BiSb6As in R3m was studied in r²SCAN (remark: doubtful), where its enthalpy of mixing ΔH_mix from the R-3m end members BiSb3 and Sb3As equals 10.86 meV atom⁻¹.